With r²SCAN, we obtain for Ti10CdIn [C2/m] (remark: without LO-TO splitting) a highest Γ-point phonon frequency of 263 cm⁻¹.

Calculations on MgMoN2 [P63/mmc] (+3% biaxial strain in the (0001) plane) with PBEsol on HSE06 bands+SOC yield a directionally averaged electron mobility at 300 K of 160.9 cm2/V·s, an electron mobility (strain-plane average, 300 K) of 241.2 cm2/V·s, a cross-plane electron mobility (normal to the strained plane, 300 K) of 0.161 cm2/V·s, a direction-averaged hole drift mobility at 300 K of 447.8 cm2/V·s, a ⟨μ_h⟩ in the strained plane (300 K) of 590.0 cm2/V·s and a μ_h (300 K, perpendicular to the strained plane) of 163.5 cm2/V·s.

Calculations on tetragonal BaRaTe₆ [P4̄] with PBEsol (remark: doubtful) yield an orientationally averaged electronic relative permittivity ε_r,∞ of 17.61 and a polarization-averaged long-wavelength refractive index of 4.197.

Calculations on trigonal Y₂Pt₃PdGa₂ [P3m1] with rev-vdW-DF2 (remark: doubtful: it includes the strain energy of another functional's geometry) yield a formation energy of -1.02 eV per atom.

With LDA, we obtain for tetragonal Y₂La₄Pd₃Pt₃ [I4/mmm] (remark: doubtful: it includes the strain energy of another functional's geometry) a formation energy of -0.89 eV per atom.

With vdW-DF3-opt2, we obtain for tetragonal Pd₅SbGe [P4/mmm] (remark: doubtful: it includes the strain energy of another functional's geometry) a formation energy of -0.42 eV per atom.

With r²SCAN, we obtain for Ga6N4PAs [P3m1] a formation energy of -0.31 eV per atom.

Calculations on hexagonal Zr₄SbC₂As [P6̄m2] with AM05 (remark: doubtful: the average over energy may be far from the value at the Fermi level itself, and can even change the other way) yield a density of electronic states g(E) within roughly 0.2 eV on either side of the Fermi level of 0.468 states/eV per atom.